Pd1 Pt5 Zn2 [No. 55], Cu dopant on a Zn site (CuZn), on 1 of 8 sublattice sites | r²SCAN | lattice constant a: 5.488 Å | lattice constant b: 11.00 Å | lattice constant c: 3.894 Å | mean distance from the doped site to its 12 nearest neighbours: 2.742 Å | change in volume per atom: -0.284 %
ThS2 [Fm-3m], (311) surface, 11.9 Å film | r2SCAN+rVV10 | electron affinity: 3.19 eV